Calculated properties

We ran DFT (PBEsol) on CdHg$_{3}$ZnSe$_{5}$ (Imm2) and found that its computed VBM–CBM gap is 0.00 eV.
When Li4AgAu3O4 (C2/m) is calculated with WC, the computed VBM–CBM gap is 0.69 eV.
Experiment gives MgB2 (P6/mmm) a band gap of 0 eV (a metal, no gap). We ran HSE12s on AlB2-type MgB$_{2}$ and found that its computed VBM–CBM gap is 0.00 eV.
In experiments on Ti3Bi (phase not stated), the band gap is 0 eV (a metal, no gap). When Ti$_{3}$Bi (P6$_{3}$/mmc) is calculated with hybrid DFT (HSE06), the computed VBM–CBM gap is 0.00 eV.